DFT results

Cd2MgZnO4 (P1) / DFT-LDA / electron effective mass 0.13 m_e